First-principles data

tetragonal Co₂NiAl₅ (space group I4mm) was studied in EAM (force field) (remark: doubtful: it relaxed to a cell whose proportions differ from the given one's by over 8%), where its mean atomic volume equals 12.4 A^3/atom.
tetragonal BaCrS₂ (space group P4/nmm) (-3% biaxial strain in the (001) plane) was studied in TM, where its mean atomic volume equals 22.4 A^3/atom.